Compound	Symmetry	Functional	Remark	Result
Ag1 Ba2 I6 Tl1	No. 146	r2SCAN+D4	-	hole effective mass (harmonic mean over directions) 0.920 m₀
Br2 Cs2 F4 Ge1	No. 139	HSE12s	doubtful	hole effective mass (harmonic mean over directions) 3.111 m₀
Bi1 Sb1 Se2 Te1	No. 8	vdW-DF3-opt2	-	hole effective mass (harmonic mean over directions) 0.174 m₀
Br4 In1 Na2 Tl1	No. 10	PBEsol	-	hole effective mass (harmonic mean over directions) 0.774 m₀; VRH shear modulus G 8.59 GPa; Hill-averaged Young's modulus 22.62 GPa; Poisson's ratio (Voigt–Reuss–Hill average) 0.317; speed of sound (longitudinal, polycrystalline) 2.619 km s⁻¹
Ba2AgO2I	R-3m	optPBE-vdW	doubtful	hole effective mass (harmonic mean over directions) 2.860 m₀
Mo3Te2SSe3	Cm	r2SCAN+SOC	-	hole effective mass (harmonic mean over directions) 1.100 m₀
La2YCu3O6	C2/m	r2SCAN+D3(BJ)-ATM	doubtful	hole effective mass (harmonic mean over directions) 2.316 m₀
AuCd2InSe4	Cm	HSE06	doubtful	hole effective mass (harmonic mean over directions) 0.201 m₀
H3 Nb1 Se6 Ta2	No. 8	TASK	-	hole effective mass (harmonic mean over directions) 0.822 m₀
Ag2GaAlO4	P-6m2	PBEsol	doubtful: two programs disagree under PBEsol	hole effective mass (harmonic mean over directions) 1.176 m₀
Hg1 N1 S1 Y1	No. 166	r²SCAN	-	hole effective mass (harmonic mean over directions) 0.302 m₀
Cu2 Hg1 In2 S5	No. 8	HSE06	-	hole effective mass (harmonic mean over directions) 0.406 m₀
Mo1 S6 Sn1 W1	No. 8	mBJ	-	hole effective mass (harmonic mean over directions) 1.430 m₀
Ga2 In2 S1 Se2 Te1	No. 8	rVV10	doubtful: the gap is so narrow that the bands may be inverted	hole effective mass (harmonic mean over directions) 0.258 m₀
PbGe2S2Se	Cmc21	PBEsol	-	hole effective mass (harmonic mean over directions) 0.252 m₀
Na4ZnAs2	R-3m	r²SCAN	-	hole effective mass (harmonic mean over directions) 0.760 m₀
TaNbP2O10	Amm2	r2SCAN+D3(BJ)	-	hole effective mass (harmonic mean over directions) 1.483 m₀
MgAg2ZrSe4	I-42m	LDA	doubtful	hole effective mass (harmonic mean over directions) 1.743 m₀
Hg1 S2 Se2 Zn3	No. 6	GLLB-SC	-	hole effective mass (harmonic mean over directions) 0.337 m₀
Hf1 S3 Se1 Zr1	No. 6	rVV10	-	hole effective mass (harmonic mean over directions) 0.675 m₀; VRH shear modulus G 23.86 GPa; Hill-averaged Young's modulus 59.08 GPa; Poisson's ratio (Voigt–Reuss–Hill average) 0.238
Hg1 Li1 Na1 Se4 Si1	No. 82	HSE06	-	hole effective mass (harmonic mean over directions) 1.159 m₀; Li<sub>2</sub>HgSiSe<sub>4</sub>–Na<sub>2</sub>HgSiSe<sub>4</sub> mixing energy (I-42m endmembers as reference) 11.24 meV per atom
ordered Sc<sub>0.5</sub>Ga<sub>0.5</sub>N	No. 166	LDA	-	hole effective mass (harmonic mean over directions) 0.635 m₀
As1 Cl1 I2 Mg1 Zn2	No. 6	PBEsol	doubtful	hole effective mass (harmonic mean over directions) 0.341 m₀
Ca1 N2 Sn1	No. 122	r²SCAN	-	hole effective mass (harmonic mean over directions) 0.803 m₀
Mg6 S5 Te1	No. 6	PBEsol	-	hole effective mass (harmonic mean over directions) 0.575 m₀; VRH shear modulus G 16.13 GPa; Hill-averaged Young's modulus 43.89 GPa; largest normal-mode wavenumber at the simulation cell's Brillouin-zone center 370.6 1/cm; MgS–MgTe mixing energy (R3m endmembers as reference) 31.13 meV per atom; Poisson's ratio (Voigt–Reuss–Hill average) 0.360
Cd1 Mg2 S4 Zn1	No. 82	EV93	-	hole effective mass (harmonic mean over directions) 0.650 m₀
Mg2ZnS2Se	Cmc21	optB86b-vdW	-	hole effective mass (harmonic mean over directions) 0.605 m₀
C2 O4 Si1	No. 15	rev-vdW-DF2	-	hole effective mass (harmonic mean over directions) 3.163 m₀
Cd1 Mg2 Se2 Te1	No. 36	r²SCAN	-	hole effective mass (harmonic mean over directions) 0.545 m₀
Pb3 S2 Se2 Sn1	No. 166	TASK	doubtful	hole effective mass (harmonic mean over directions) 0.146 m₀
Ca1 F1 La1 S2	No. 129	r2SCAN+SOC	doubtful	hole effective mass (harmonic mean over directions) 1.398 m₀
Li1 O2 Sc1	No. 194	r2SCAN+D3(BJ)-ATM	-	hole effective mass (harmonic mean over directions) 1.173 m₀